Computed values

At the AM05 level, rhombohedral AgAl (space group R$\bar{3}$m) shows a resistivity times mean free path, ρλ (along c) of 11.98 10⁻¹⁶ Ω m².